Calculated properties

crystal  case  theory  remark  Bader charge on O in the ground state [e]
bare (-111) surface of monoclinic HfO2  surface O atom (bonded to W of the adsorbate; 2.7 Å above the adsorbate-free surface's top heavy atom) beside the adsorbed product of the step WF5* → WF4* + F* (earlier: WF6 dissociates at its bond to F), 0.76 nm⁻² coverage  r2SCAN on r2SCAN+rVV10 geometries  the product may have lower forms  -0.78